Calculated properties

Formula, Space group, Case, Functional, Remark, Computed electronic band gap [eV], experimental value
PbZnCdO₄, #10, lattice fixed to that of CdZnSnO₄, DFT-HSE06, -, 1.56, -
InGa2, I4/mmm, +2% biaxial strain in the (001) plane, DFT-HSE06, -, 0.00, -
ordered Cs₁.₅Rb₁.₅Bi, #156, -, HSEsol, -, 0.23, -
C₅H₃At₂N, #42, -, r²SCAN+D3(BJ), -, 2.79, -
GaZr₄Si, #97, at 6 GPa, DFT-HSE06, -, 0.00, -
TlAlO2, Ima2, -, DFT-r2SCAN, -, 3.12, -
GaBN₂, #156, "+2% biaxial strain parallel to (0001), zero out-of-plane strain", QSGW, -, 5.44, -
Bi₃Cd₄Na, #123, -, DFT-HSE06, -, 0.00, -
CoMn₂Ge, #123, "+3% biaxial strain parallel to (001), zero out-of-plane strain", DFT-HSE06, doubtful: it relaxed to a cell whose proportions differ from the given one's by over 8%, 0.00, -
SrSc2TiO6, P4/mmm, -, DFT-HSE06, -, 0.92, -
Sn₂MgO₃, #156, lattice fixed to that of MgZn₂O₃, DFT-HSE06, "doubtful: a control may not isolate what it is meant to, or may not be quite as described", 0.00, -
ordered ZnSe₀.₁₂₅Te₀.₈₇₅, #25, -, DFT-r2SCAN, -, 1.53, -
SnS, Pm-3m, -, HSE12, -, 0.00, SnS (orthorhombic distorted rocksalt): band gap = 1.1 eV
Kr, P63/mmc, -, RS-DDH, -, 11.95, Kr (solid): band gap = 11.6 eV (ionization to conduction band bottom)
Zn₅NiTi₂, #139, -0.5% biaxial strain parallel to (110), DFT-PBEsol, -, 0.00, -
wurtzite AlAs, P63mc, -1% uniaxial strain along [0001], PBE0@PBE, -, 3.02, "unstrained AlAs (cubic, F-43m): band gap = 2.16 eV (indirect)"